With Eliashberg theory (on r2SCAN's linear response, with PBEsol's spin-orbit correction), we obtain for tetragonal Ag1 Ru1 Sn4 [I422] (spin-orbit: if heavy) a r2SCAN superconducting coherence length in the clean limit, including any spin-orbit correction of 1045 nm and a λ × mean-squared phonon energy of 72.2 meV².
Calculations on monoclinic WAs2 (tungsten diarsenide) [C2/m] with Eliashberg theory (on r2SCAN's linear response, with PBEsol's spin-orbit correction) yield a r2SCAN superconducting coherence length in the clean limit, including any spin-orbit correction of 240 nm, a λ⟨ω²⟩ (r2SCAN, with any SOC correction) of 160 meV² and an Allen-Dynes logarithmic average frequency ωln (r2SCAN, any SOC correction included) of 14.7 meV.
With Eliashberg theory (on r2SCAN's linear response, with PBEsol's spin-orbit correction), we obtain for trigonal Sn2 Te3 [P-3m1] a r2SCAN superconducting coherence length in the clean limit, including any spin-orbit correction of 207 nm, a λ⟨ω²⟩ (r2SCAN, with any SOC correction) of 54 meV² and a logarithmic average phonon frequency ω_log of 7.0 meV.
Calculations on orthorhombic W2C (tungsten hemicarbide) [Pbcn] with Eliashberg theory (on r2SCAN's linear response, with PBEsol's spin-orbit correction) yield a r2SCAN superconducting coherence length in the clean limit, including any spin-orbit correction of 39 nm, a λ⟨ω²⟩ (r2SCAN, with any SOC correction) of 825 meV² and an Allen-Dynes logarithmic average frequency ωln (r2SCAN, any SOC correction included) of 18.1 meV.
Calculations on alpha-tungsten monoboride [I41/amd] with Eliashberg theory (on r2SCAN's linear response, with PBEsol's spin-orbit correction) yield a r2SCAN superconducting coherence length in the clean limit, including any spin-orbit correction of 477 nm, a λ⟨ω²⟩ (r2SCAN, with any SOC correction) of 656 meV² and a logarithmic average phonon frequency ω_log of 24.6 meV.
With Eliashberg theory (on r2SCAN's linear response, with PBEsol's spin-orbit correction), we obtain for tetragonal N5 Ta4 [I4/m] a r2SCAN superconducting coherence length in the clean limit, including any spin-orbit correction of 34 nm, a λ⟨ω²⟩ (r2SCAN, with any SOC correction) of 850 meV² and an Allen-Dynes logarithmic average frequency ωln (r2SCAN, any SOC correction included) of 9.5 meV.
With Eliashberg theory (on r2SCAN's linear response, with PBEsol's spin-orbit correction), we obtain for Cu2HfGa [Fm-3m] (spin-orbit: if heavy) a r2SCAN superconducting coherence length in the clean limit, including any spin-orbit correction of 3075 nm and a λ⟨ω²⟩ (r2SCAN, with any SOC correction) of 71 meV².
With Eliashberg theory (on r2SCAN's linear response, with PBEsol's spin-orbit correction), we obtain for orthorhombic Sb1 Sc5 Se4 [Immm] a r2SCAN superconducting coherence length in the clean limit, including any spin-orbit correction of 81 nm, a λ⟨ω²⟩ (r2SCAN, with any SOC correction) of 178 meV² and an Allen-Dynes logarithmic average frequency ωln (r2SCAN, any SOC correction included) of 12.5 meV.
With Eliashberg theory (on r2SCAN's linear response, with PBEsol's spin-orbit correction), we obtain for Ta2Al4C5 [R-3m] a r2SCAN superconducting coherence length in the clean limit, including any spin-orbit correction of 43 nm, a λ⟨ω²⟩ (r2SCAN, with any SOC correction) of 916 meV² and an Allen-Dynes logarithmic average frequency ωln (r2SCAN, any SOC correction included) of 14.4 meV.
With Eliashberg theory (on r2SCAN's linear response, with PBEsol's spin-orbit correction), we obtain for tetragonal W2B (tungsten hemiboride) [I4/m] (spin-orbit: if heavy) a r2SCAN superconducting coherence length in the clean limit, including any spin-orbit correction of 81 nm, a r2SCAN pairing gap variation over the Fermi surface, with spin-orbit correction if any of 29 % and a λ⟨ω²⟩ (r2SCAN, with any SOC correction) of 510 meV².
With Eliashberg theory (on r2SCAN's linear response, with PBEsol's spin-orbit correction), we obtain for Y2Ir2Si [C2/m] (spin-orbit: if heavy) a r2SCAN superconducting coherence length in the clean limit, including any spin-orbit correction of 606 nm and a λ⟨ω²⟩ (r2SCAN, with any SOC correction) of 133 meV².
Calculations on hexagonal Hf3 Sn1 [P63/mmc] (spin-orbit: if heavy) with Eliashberg theory (on r2SCAN's linear response, with PBEsol's spin-orbit correction) yield a r2SCAN superconducting coherence length in the clean limit, including any spin-orbit correction of 113 nm, a r2SCAN pairing gap variation over the Fermi surface, with spin-orbit correction if any of 55 % and a λ⟨ω²⟩ (r2SCAN, with any SOC correction) of 93 meV².